Computed values

adsorbed ethanol on the bare (100) surface of copper, intact molecule, surface coverage 0.99 nm^-2 | r²SCAN+rVV10 | shortest O(adsorbate)-Cu(surface) bond length: 2.16 Å | largest C-O bond length change upon adsorption: 0.024 Å